DFT results

NdH₂O₂Cl(010) slab (P2₁/m), 5.7 Å film
functional: DFT (PBEsol)
calculated E_gap: 0.36 eV

Y₈Ca(110) slab (I4/mmm), 15.0 Å film
functional: BEEF-vdW
calculated E_gap: 0.00 eV

Al₅GaNi₆ (Cmmm)
functional: HISS
calculated E_gap: 0.00 eV

Co₂LaP₂(100) slab (P4/nmm), 4.0 Å film
functional: HSE06 hybrid DFT
calculated E_gap: 0.00 eV
experiment: bulk Co2LaP2 (I4/mmm): band gap = 0 eV (a metal, no gap)